compound & space group & case & method & remark & result \\
\hline
SiHCl3* → SiCl3* + H* step on Si-terminated t-MoSi2(112) at a N(CH3)2 precoverage of 4.0 nm⁻² & - & cell cross-section 1.24 nm^2 & rev-vdW-DF2 & the barrier may be too low, as DFT didn't follow the whole path & Si-H bond length in the transition state (breaking bond) 2.20 Å; magnitude of the imaginary vibrational wavenumber at the saddle point, slab kept rigid 79 cm⁻¹; net Bader charge of the adsorbate at the transition state -0.73 e; ZPE correction to Ea,fwd -0.13 eV \\
short-circuited TiN(111)/Hf0.5Zr0.5O2(001)/TiN(111) capacitor with a polar Pca2_1 film and Ti-terminated electrodes & - & 8 cation layers, ordered alloy, rock-salt TiN pseudomorphic to the film, abrupt, single domain, P = 0 for cubic fluorite, electrode metal of the first plane at the top interface substituted by Nb, P pointing away from the top interface & RPBE on r2SCAN+rVV10 geometries & not checked against measurements; the film became distorted at an interface; the reference film became distorted at an interface & top-interface electron barrier change from the unmodified interface 0.06 eV \\
monoclinic ZrO2 & P21/c & La on Zr's site next to Nb on Zr's site, charge +1, spin 1/2, about C1 symmetry, nucleus: Zr with 7 O at 2.01 to 2.50 Å, 2.21 Å from the atom with the most spin & PBEsol on HSE06 geometries & a lower, rearranged state exists; the isotropic part is numerically unsure by about 3 MHz; the isotropic part lacks core polarization & isotropic ⁹¹Zr HFCC 10.3 MHz \\
bare monoclinic HfO2(-111) & - & one impact of a neutral 50 eV Xe atom, incident along the normal, on a line that passes 0.80 Å from O 1.2 Å below the top and 1.59 Å from Hf 1.2 Å below the top, slab at 0 K, depths below the host's highest atom, negative above it & r2SCAN molecular dynamics & one trajectory, not a mean & projectile–nearest-atom separation at 45.7 fs 1.95 Å; projectile–nearest-atom separation at 51.6 fs 2.03 Å; projectile–nearest-atom separation at 126.6 fs 2.66 Å; projectile–nearest-atom separation at 252.4 fs 2.70 Å; projectile–nearest-atom separation at 404.6 fs 3.05 Å; projectile–nearest-atom separation at 494.6 fs 4.29 Å \\
reaction H2* + I* → HI* + H* on Al/Cu-terminated η2-CuAl(001) (axes b < c < a) & - & - & harmonic transition-state theory on r2SCAN+rVV10//rev-vdW-DF2 & the same calculation in rev-vdW-DF2 missed its lab check on barriers & log10 k_fwd (s⁻¹ per site, unit coverages) at 200 °C -4.4; log10 k_fwd (s⁻¹ per site, unit coverages) at 300 °C -1.8; log10 k_fwd (s⁻¹ per site, unit coverages) at 400 °C 0.0; common logarithm of the rate constant of the back reaction in s⁻¹ per site, at 300 °C and unit coverages 12.5 \\
Mg3CdTe4 & No. 215 & As_Mg, chemically ordered alloy, growth conditions giving the lowest formation energy, Δμ(As) = 0 eV, Δμ(Mg) = -1.96 eV with respect to elemental As and Mg & r2SCAN+rVV10 with HSE06 band edges & not checked against measurements & formation energy in the +1 charge state with the Fermi level at the valence band maximum 0.10 eV; formation energy in the 0 charge state with the Fermi level at the valence band maximum 1.76 eV; formation energy in the -1 charge state with the Fermi level at the valence band maximum 3.87 eV; formation energy in the -2 charge state with the Fermi level at the valence band maximum 6.56 eV; defect formation energy with EF halfway between the VBM and CBM 1.47 eV \\
trimethylsilylated α-cristobalite SiO2(101) with 2.4 OSiMe3 and 2.4 OH per nm² & - & etch step (*O)Si(CH3)3 + HF(g) + HF(g) → (*O)SiF(CH3)2 + CH4(g) + HF(g) (HF replacing CH3, with a second HF as the proton's relay), 1.63 nm^2 surface supercell & transition-state theory on ωB97M-V//r2SCAN+rVV10 & r2SCAN+rVV10 missed its lab check on barriers; a higher saddle may lie on the way; this method's largest rise lies between other states & lg(k/s⁻¹) at 25 °C, reactant already adsorbed -20.6; lg(k/s⁻¹) at 250 °C, reactant already adsorbed -6.3; lg(k/s⁻¹) at 600 °C, reactant already adsorbed 1.3 \\
gaseous Hf(tBu)Cl3 & - & name: (tert-butyl)trichlorohafnium & binary-encounter-Bethe (BEB) theory on G0W0 levels//ωB97X-D3(BJ) & not checked against measurements & total electron-impact ionization cross section at 10 eV 0.120 Å²; total electron-impact ionization cross section at 12 eV 0.448 Å²; total electron-impact ionization cross section at 15 eV 3.47 Å²; total electron-impact ionization cross section at 20 eV 9.83 Å²; total electron-impact ionization cross section at 30 eV 18.3 Å²; total electron-impact ionization cross section at 50 eV 24.9 Å² \\